Calculated properties

* PbFeV5O11 [Cmc21]: r2SCAN+U (remark: the magnetic order is undecided) net moment 0.17 μB per atom
* SrSn3S4 [Pm]: r2SCAN+rVV10 net moment 0.00 μB per atom
* rhombohedral Cu$_{7}$Au$_{6}$ [R-3m]: r²SCAN net moment 0.00 μB per atom
* trigonal Mg$_{3}$Au$_{2}$Sn [P-3m1]: r²SCAN net moment 0.00 μB per atom
* cubic Pd$_{20}$Zn$_{3}$P$_{6}$ [Fm-3m]: r²SCAN net moment 0.00 μB per atom
* rhombohedral ZrGeTe$_{3}$ [R-3]: r2SCAN+rVV10 net moment 0.00 μB per atom
* Bi15Sc16TaS48 [R3]: HSEsol (remark: the magnetic order is undecided) net moment 0.03 μB per atom
* orthorhombic HfNiBi [Pmma]: r²SCAN net moment 0.00 μB per atom